First-principles data

Task: estimate the r²SCAN result for trigonal CsNb2Ir17 (P-3m1, #164) (face: (0 0 1)).
Answer: Wulff-shape surface energy Σγ_hkl A_hkl/ΣA_hkl 0.64 J/m2, Wulff area fraction of the main facet family 77 %, particle flatness (Wulff model) 6.19, elongation of the equilibrium morphology 1, sphericity of the equilibrium crystal shape 0.56 and E_form (5 nm NP) 0.265 eV/atom

Task: estimate the r²SCAN+rVV10 result for cubic Ta7W (Pm-3, #200).
Answer: Wulff-shape surface energy Σγ_hkl A_hkl/ΣA_hkl 3.02 J/m2, Wulff area fraction of the main facet family 32 %, particle flatness (Wulff model) 1, elongation of the equilibrium morphology 1, sphericity of the equilibrium crystal shape 0.98 and E_form (5 nm NP) 0.441 eV/atom

Task: estimate the r²SCAN+rVV10 result for trigonal Tl3Si26 (P-3m1, #164).
Answer: Wulff-shape surface energy Σγ_hkl A_hkl/ΣA_hkl 0.72 J/m2, Wulff area fraction of the main facet family 67 %, particle flatness (Wulff model) 3.75 and E_form (5 nm NP) 0.217 eV/atom

Q: What does PBEsol give for trigonal CsLi17Nb18O36 (P-3, #147)?
A: The Wulff-shape surface energy Σγ_hkl A_hkl/ΣA_hkl is 0.53 J/m2, the Wulff area fraction of the main facet family is 80 %, the particle flatness (Wulff model) is 7.35, the elongation of the equilibrium morphology is 1, the sphericity of the equilibrium crystal shape is 0.51 and the E_form (5 nm NP) is -2.372 eV/atom.

Q: What does r²SCAN give for ScPt6Bi2 (I4mm)?
A: The Wulff-shape surface energy Σγ_hkl A_hkl/ΣA_hkl is 0.70 J/m2, the Wulff area fraction of the main facet family is 62 %, the particle flatness (Wulff model) is 3.57, the elongation of the equilibrium morphology is 1, the sphericity of the equilibrium crystal shape is 0.72 and the E_form (5 nm NP) is -0.432 eV/atom.

Q: What does r²SCAN give for monoclinic Hg2ReO5 (P21/c, #14)?
A: The Wulff-shape surface energy Σγ_hkl A_hkl/ΣA_hkl is 0.21 J/m2, the Wulff area fraction of the main facet family is 40 %, the particle flatness (Wulff model) is 2.12, the elongation of the equilibrium morphology is 1.27, the sphericity of the equilibrium crystal shape is 0.80 and the E_form (5 nm NP) is -1.143 eV/atom.

Q: What does r²SCAN give for orthorhombic RbNaCu2O4 (Pnma, #62)?
A: The Wulff-shape surface energy Σγ_hkl A_hkl/ΣA_hkl is 0.28 J/m2, the Wulff area fraction of the main facet family is 60 %, the particle flatness (Wulff model) is 1.81, the elongation of the equilibrium morphology is 1.96, the sphericity of the equilibrium crystal shape is 0.75 and the E_form (5 nm NP) is -1.066 eV/atom.

Q: What does r²SCAN+rVV10 give for KCuSe (Pnma)?
A: The Wulff-shape surface energy Σγ_hkl A_hkl/ΣA_hkl is 0.40 J/m2, the Wulff area fraction of the main facet family is 31 %, the particle flatness (Wulff model) is 1.03, the elongation of the equilibrium morphology is 1.24, the sphericity of the equilibrium crystal shape is 0.93 and the E_form (5 nm NP) is -0.695 eV/atom.

Q: What does r²SCAN+D4 give for Bi3SbS6 (Pmc21)?
A: The Wulff-shape surface energy Σγ_hkl A_hkl/ΣA_hkl is 0.35 J/m2.

Task: estimate the r²SCAN result for hexagonal Fe10Ga3Sb4 (P63/m, #176).
Answer: Wulff-shape surface energy Σγ_hkl A_hkl/ΣA_hkl 1.03 J/m2, Wulff area fraction of the main facet family 53 %, particle flatness (Wulff model) 1, elongation of the equilibrium morphology 1.34, sphericity of the equilibrium crystal shape 0.92 and E_form (5 nm NP) 0.153 eV/atom

Q: What does r²SCAN+rVV10 give for cubic Na4Al3Ge20 (Pm-3n, #223) (face: (1 0 0)) (remark: with most of the surface rearranged)?
A: The Wulff-shape surface energy Σγ_hkl A_hkl/ΣA_hkl is 0.84 J/m2, the particle flatness (Wulff model) is 1, the elongation of the equilibrium morphology is 1, the sphericity of the equilibrium crystal shape is 0.97, the E_form (5 nm NP) is 0.065 eV/atom and the {100} Wulff area fraction is 0.0 %.

Task: estimate the r²SCAN+rVV10 result for monoclinic CsAuTeS2 (C2/m, #12).
Answer: Wulff-shape surface energy Σγ_hkl A_hkl/ΣA_hkl 0.23 J/m2, Wulff area fraction of the main facet family 48 %, particle flatness (Wulff model) 1.09, elongation of the equilibrium morphology 1.17, sphericity of the equilibrium crystal shape 0.89 and E_form (5 nm NP) -0.512 eV/atom

Task: estimate the r²SCAN+rVV10 result for CsZr6GaSi9Te2 (P-4m2).
Answer: Wulff-shape surface energy Σγ_hkl A_hkl/ΣA_hkl 0.71 J/m2, Wulff area fraction of the main facet family 69 %, particle flatness (Wulff model) 4.33, elongation of the equilibrium morphology 1, sphericity of the equilibrium crystal shape 0.65 and E_form (5 nm NP) -0.635 eV/atom

Task: estimate the r²SCAN result for tetragonal RbGa2TiSbO8 (P42/m, #84) (face: (1 2 2)).
Answer: Wulff-shape surface energy Σγ_hkl A_hkl/ΣA_hkl 0.68 J/m2, Wulff area fraction of the main facet family 72 %, particle flatness (Wulff model) 1, elongation of the equilibrium morphology 1.87, sphericity of the equilibrium crystal shape 0.83 and E_form (5 nm NP) -2.161 eV/atom

Q: What does r²SCAN+rVV10 give for CsRbAuTl2In4 (P4/nmm)?
A: The Wulff-shape surface energy Σγ_hkl A_hkl/ΣA_hkl is 0.28 J/m2, the Wulff area fraction of the main facet family is 57 %, the particle flatness (Wulff model) is 2.71, the elongation of the equilibrium morphology is 1, the sphericity of the equilibrium crystal shape is 0.77 and the E_form (5 nm NP) is -0.141 eV/atom.

Task: estimate the r²SCAN+rVV10 result for monoclinic CsLaTe2 (C2/m, #12).
Answer: Wulff-shape surface energy Σγ_hkl A_hkl/ΣA_hkl 0.34 J/m2, Wulff area fraction of the main facet family 45 %, particle flatness (Wulff model) 1.15, elongation of the equilibrium morphology 1.17, sphericity of the equilibrium crystal shape 0.83 and E_form (5 nm NP) -1.591 eV/atom

Q: What does r²SCAN give for tetragonal NaSrTiTaN4 (P4/nmm, #129)?
A: The Wulff-shape surface energy Σγ_hkl A_hkl/ΣA_hkl is 0.86 J/m2, the Wulff area fraction of the main facet family is 51 %, the particle flatness (Wulff model) is 2.34, the elongation of the equilibrium morphology is 1, the sphericity of the equilibrium crystal shape is 0.80 and the E_form (5 nm NP) is -1.179 eV/atom.

Task: estimate the r²SCAN result for tetragonal CsOs2As2 (I4/mmm, #139) (face: (0 0 1)).
Answer: Wulff-shape surface energy Σγ_hkl A_hkl/ΣA_hkl 0.61 J/m2, Wulff area fraction of the main facet family 54 %, particle flatness (Wulff model) 2.79, elongation of the equilibrium morphology 1, sphericity of the equilibrium crystal shape 0.78 and E_form (5 nm NP) -0.067 eV/atom

Task: estimate the r²SCAN+U result for monoclinic Co2Ga4O9 (C2/m, #12).
Answer: Wulff-shape surface energy Σγ_hkl A_hkl/ΣA_hkl 0.93 J/m2, Wulff area fraction of the main facet family 50 %, particle flatness (Wulff model) 2, elongation of the equilibrium morphology 1.04, sphericity of the equilibrium crystal shape 0.76 and E_form (5 nm NP) -1.725 eV/atom

Task: estimate the r²SCAN result for monoclinic La4ZrN5 (C2/m, #12).
Answer: Wulff-shape surface energy Σγ_hkl A_hkl/ΣA_hkl 0.80 J/m2, Wulff area fraction of the main facet family 36 %, particle flatness (Wulff model) 1, elongation of the equilibrium morphology 1.12, sphericity of the equilibrium crystal shape 0.90 and E_form (5 nm NP) -1.484 eV/atom

Q: What does r²SCAN give for K2Si3O7 (Cmc21)?
A: The Wulff-shape surface energy Σγ_hkl A_hkl/ΣA_hkl is 0.54 J/m2, the Wulff area fraction of the main facet family is 60 % and the E_form (5 nm NP) is -2.687 eV/atom.

Task: estimate the r²SCAN result for rhombohedral Ba7Ir2O12 (R32, #155).
Answer: Wulff-shape surface energy Σγ_hkl A_hkl/ΣA_hkl 0.70 J/m2, Wulff area fraction of the main facet family 49 %, particle flatness (Wulff model) 1, elongation of the equilibrium morphology 1.11, sphericity of the equilibrium crystal shape 0.94 and E_form (5 nm NP) -2.202 eV/atom

Q: What does r²SCAN+rVV10 give for trigonal SrTi4Zn (P-3m1, #164)?
A: The Wulff-shape surface energy Σγ_hkl A_hkl/ΣA_hkl is 0.75 J/m2, the Wulff area fraction of the main facet family is 63 %, the particle flatness (Wulff model) is 3.2, the elongation of the equilibrium morphology is 1, the sphericity of the equilibrium crystal shape is 0.73 and the E_form (5 nm NP) is 0.153 eV/atom.

Q: What does r²SCAN give for orthorhombic CsBaVO4 (Pnma, #62)?
A: The Wulff-shape surface energy Σγ_hkl A_hkl/ΣA_hkl is 0.43 J/m2, the Wulff area fraction of the main facet family is 45 %, the particle flatness (Wulff model) is 1.15, the elongation of the equilibrium morphology is 1.04, the sphericity of the equilibrium crystal shape is 0.93 and the E_form (5 nm NP) is -2.796 eV/atom.